Computed values

[PBEsol on HSE06 geometries] ordered Hf0.5Zr0.5O2 (Pc), complex of H at an interstitial site and W substituting for Hf, polar orthorhombic phase, Hf and Zr in alternate (001) planes, charge -2, spin 1/2, about C1 symmetry, nucleus: O with 2 Zr at 2.11 to 2.26 Å, 1 Hf at 2.27 Å and 1 W at 2.29 Å, 2.29 Å from the atom with the most spin: a_iso(¹⁷O) = -6.91 MHz, anisotropic ¹⁷O hyperfine coupling constant b (A∥ = a + 2b) = -2.55 MHz, quadrupolar coupling constant χ of oxygen-17 = -1.70 MHz, ∫(ρ↑ − ρ↓) dV over the atom's Voronoi cell = 0.024 electrons
[PBEsol on HSE06 geometries] monoclinic zirconia (P21/c), complex of N substituting for O and La substituting for Zr, charge +1, spin 1/2, on the O site with 3 Zr at a mean 2.09 Å, about C1 symmetry, nucleus: O with 3 Zr at 2.08 to 2.17 Å, 2.62 Å from the atom with the most spin: a_iso(¹⁷O) = -3.95 MHz, anisotropic ¹⁷O hyperfine coupling constant b (A∥ = a + 2b) = -6.23 MHz, quadrupolar coupling constant χ of oxygen-17 = 0.50 MHz, ∫(ρ↑ − ρ↓) dV over the atom's Voronoi cell = 0.042 electrons
[DD-PBE0 on HSE06 geometries] MgO (magnesium oxide) (Fm-3m), Mn substituting for Mg, charge +2, spin 3/2, about Oh symmetry, nucleus: O with 6 Mg at 2.09 to 2.12 Å, 3.62 Å from the atom with the most spin, mean of 8 alike: a_iso(¹⁷O) = -0.28 MHz, anisotropic ¹⁷O hyperfine coupling constant b (A∥ = a + 2b) = -0.24 MHz, quadrupolar coupling constant χ of oxygen-17 = -0.03 MHz, ∫(ρ↑ − ρ↓) dV over the atom's Voronoi cell = 0.001 electrons
[r2SCAN on HSE06 geometries] alpha-alumina, complex of Zr substituting for Al and Mg substituting for Al, charge -1, spin 1/2, about C1 symmetry, nucleus: O with 3 Al at 1.80 to 1.95 Å and 1 Zr at 2.09 Å, 2.09 Å from the atom with the most spin (remark: in a test radical the isotropic part was over 25% off the all-electron value): a_iso(¹⁷O) = -5.08 MHz, anisotropic ¹⁷O hyperfine coupling constant b (A∥ = a + 2b) = -5.95 MHz
[DD-PBE0 on HSE06 geometries] baddeleyite-type hafnium oxide, complex of Nb substituting for Hf and Ba substituting for Hf, charge 0, spin 1/2, about C1 symmetry, nucleus: O with 3 Hf at 2.05 to 2.12 Å, 2.66 Å from the atom with the most spin (remark: this charge is never the stable one): a_iso(¹⁷O) = -5.94 MHz, anisotropic ¹⁷O hyperfine coupling constant b (A∥ = a + 2b) = -4.11 MHz, quadrupolar coupling constant χ of oxygen-17 = -0.67 MHz, ∫(ρ↑ − ρ↓) dV over the atom's Voronoi cell = 0.023 electrons
[r2SCAN on HSE06 geometries] monoclinic gallium oxide, complex of Ca substituting for Ga and Be substituting for Ga, charge -1, spin 1/2, on the Ga site with 4 O at a mean 1.84 Å and the Ga site with 6 O at a mean 2.00 Å, about C1 symmetry, nucleus: O with 3 Ga at 1.84 to 1.95 Å, 2.76 Å from the atom with the most spin (remark: in a test radical the isotropic part was over 25% off the all-electron value): a_iso(¹⁷O) = -2.72 MHz, anisotropic ¹⁷O hyperfine coupling constant b (A∥ = a + 2b) = -3.83 MHz